{"compound": "polar o-phase (Pca21) HfO2 (100) film with 6 layers of metal ions and vacuum on both sides", "system": "polar axis ∥ c, uncapped, 1×2 cell, Hf-site Al doping in the surface cation plane, 2 Al and 1 O vacancy per 51 Å²", "method": "PBEsol on r²SCAN+rVV10 geometries", "remark": "not checked against measurements; the doped film is only metastable", "dissolution energy of α-Al₂O₃ in the host, with monoclinic HfO2 expelled [eV per Al]": -0.037, "Δ(E_vac,near − E_vac,far) on doping (faces near to and far from the dopants) [eV]": 0.40}